Computed values

Task: estimate the DFT-LDA result for intermetallic PdAuIn4 (#123) (remark: doubtful: it includes the strain energy of another functional's geometry).
Answer: formation energy -0.35 eV per atom

Q: What does rVV10 give for PtTaNbS4Se2 (Cm)?
A: The formation energy is -0.86 eV per atom.

Q: What does optB86b-vdW give for Pb3CdS2Se2 (R-3m) (remark: doubtful: it includes the strain energy of another functional's geometry)?
A: The formation energy is -0.61 eV per atom.

Task: estimate the HSE06 hybrid DFT result for PdAgF4 (palladium silver fluoride) (#14) (remark: doubtful: it includes the strain energy of another functional's geometry).
Answer: formation energy -1.26 eV per atom

Task: estimate the mBEEF result for Se4 Sn2 Te2 Ti1 (#12) (remark: doubtful: it includes the strain energy of another functional's geometry).
Answer: formation energy -0.40 eV per atom

Q: What does HSE06 hybrid DFT give for LaMn3Ge2 (lanthanum manganese germanide) (#194) (remark: doubtful: it includes the strain energy of another functional's geometry)?
A: The formation energy is -0.03 eV per atom.

Task: estimate the HSE06 hybrid DFT result for Sr2YS3 (strontium yttrium sulfide) (#164) (remark: doubtful: it includes the strain energy of another functional's geometry).
Answer: formation energy -2.25 eV per atom

Q: What does WC give for SrAlSi2 (P-3m1) (remark: doubtful: it includes the strain energy of another functional's geometry)?
A: The formation energy is -0.39 eV per atom.

Task: estimate the MACE-MPA-0 (machine-learned potential) result for YMnGe (yttrium manganese germanide) (#129).
Answer: formation energy -0.56 eV per atom

Task: estimate the MS1 result for K4AuCuAs2 (C2/m).
Answer: formation energy -0.47 eV per atom

Task: estimate the optPBE-vdW result for Ti2VTa3Ge3 (Amm2).
Answer: formation energy -0.37 eV per atom

Task: estimate the DFT-LDA result for intermetallic SrPd2ZnAl (#119) (remark: doubtful: it includes the strain energy of another functional's geometry).
Answer: formation energy -0.62 eV per atom

Q: What does r2SCAN meta-GGA give for SnCd3Se4 (tin cadmium selenide) (#121)?
A: The formation energy is -0.57 eV per atom.

Task: estimate the r2SCAN+D3(BJ)-ATM result for YAlO3 (yttrium aluminum oxide) (#26).
Answer: formation energy -3.61 eV per atom
Experimentally, YAlO3 (perovskite, Pnma) has a formation enthalpy of -1813.4 kJ/mol (298 K).

Task: estimate the LAK result for Y3ScBiTe3 (yttrium scandium bismuth telluride) (#38) (remark: doubtful: it includes the strain energy of another functional's geometry).
Answer: formation energy -1.13 eV per atom

Task: estimate the HSE06 hybrid DFT result for WRh5 (P-62m) (remark: doubtful: it includes the strain energy of another functional's geometry).
Answer: formation energy -0.22 eV per atom